First-principles data

HSE06+D3(BJ) gives ordered Ta0.8Nb0.2Se2 (Cm) a DOS near E_F (about ±0.4 eV) of 0.446 states/eV per atom.

r2SCAN gives LaRu12B6 (R-3m) a DOS near E_F (about ±0.4 eV) of 0.711 states/eV per atom, a modulus of rigidity (Hill average) of 108.8 GPa, a Young's modulus E in the Hill approximation of 286.5 GPa, a c11 of 407.2 GPa, a c12 of 195.8 GPa and a c13 of 182.4 GPa.

r2SCAN gives ordered Ga0.5Al3.5NAs3 (Pm) a DOS near E_F (about ±0.4 eV) of 0.080 states/eV per atom.

PBEsol gives Nb12O29 (C2/m) (-0.8% biaxial strain in the (100) plane) a DOS near E_F (about ±0.4 eV) of 0.177 states/eV per atom, a strain energy per atom of 1.582 meV/atom and a mean biaxial stress (tension positive) of -2.243 GPa.

TM gives HfMn3Ga8 (P3m1) (at 6 GPa) a DOS near E_F (about ±0.4 eV) of 0.443 states/eV per atom, an electron spin polarization in an energy window around E_F of -0.77 % and a largest local magnetic moment (spin contribution) of 3.476 Bohr magnetons.

LDA predicts that TaW2SnS8 (P3m1) (+3% uniaxial strain along [11-20], other dimensions held) has a DOS near E_F (about ±0.4 eV) of 0.226 states/eV per atom.

PBEsol gives Fe8Au (Immm) (spin polarisation off) (remark: doubtful: the cells may differ in a second way, such as a distortion that only some of them made, so their differences needn't come from the stated change) a DOS near E_F (about ±0.4 eV) of 1.553 states/eV per atom and a relative energy vs. the run started from ferromagnetic order of 91.49 meV per Fe atom.

OFR2 predicts that Cu2CdGeSe2Te2 (P1) (P1-ordered, unlike-pair fraction 50%) has a DOS near E_F (about ±0.4 eV) of 0.359 states/eV per atom.